First-principles data

Task: estimate the r2SCAN+rVV10 result for As2TeS2 (P21/c).
Answer: net magnetic moment 0.00 μB/atom

Q: What does r2SCAN+rVV10 give for Na2ZnSe2 (Cmc21)?
A: The net magnetic moment is 0.00 μB/atom.

Task: estimate the DFT (LDA) result for WO3 (P63).
Answer: net magnetic moment 0.00 μB/atom

Q: What does DFT-r2SCAN give for the potassium copper sulfide KCuS (P4/nmm)?
A: The net magnetic moment is 0.00 μB/atom.

Task: estimate the DFT-r2SCAN result for the potassium strontium beryllium fluoride K₂SrBe₂F₈ (R3̄m).
Answer: net magnetic moment 0.00 μB/atom

Q: What does DFT-r2SCAN give for zinc-blende gallium mononitride?
A: The net magnetic moment is 0.00 μB/atom.

Task: estimate the r2SCAN+rVV10 result for ScSbCl₆ (R3).
Answer: net magnetic moment 0.00 μB/atom

Q: What does DFT-r2SCAN give for Mg3NiPt2Sn3 (Imm2)?
A: The net magnetic moment is 0.00 μB/atom.

Task: estimate the DFT-r2SCAN result for intermetallic Na₂MgSn (P6₃/mmc).
Answer: net magnetic moment 0.00 μB/atom

Q: What does r2SCAN+rVV10 give for the potassium cadmium vanadium oxide KCd₄V₃O₁₂ (C2/c)?
A: The net magnetic moment is 0.00 μB/atom.

Task: estimate the DFT-r2SCAN result for V3PN (Cmcm).
Answer: net magnetic moment 0.00 μB/atom

Q: What does r2SCAN+rVV10 give for RbIF₂ (Pa3̄)?
A: The net magnetic moment is 0.00 μB/atom.